DFT results

Calculations on Na6MgCH4I8 (space group No. 25) with r2SCAN meta-GGA yield a ρ_calc of 3.42 g/cm³, an energy relative to competing phases of 53 meV atom⁻¹ and an atomization energy per atom of 2.84 eV atom⁻¹. With GGA-PBEsol, we obtain for Ca3AgAl5 (space group P-3m1) a ρ_calc of 3.23 g/cm³ and a N(E_F) of 0.47 per eV per atom. With r2SCAN meta-GGA, we obtain for Zr3Se4 (space group No. 65) a ρ_calc of 6.24 g/cm³, an energy relative to competing phases of 89 meV atom⁻¹, an atomization energy per atom of 5.37 eV atom⁻¹ and a N(E_F) of 0.57 per eV per atom. With r2SCAN+rVV10, we obtain for BaCdBiP (space group No. 129) a ρ_calc of 6.95 g/cm³, an energy relative to competing phases of 46 meV atom⁻¹, an atomization energy per atom of 3.14 eV atom⁻¹ and a N(E_F) of 0.07 per eV per atom.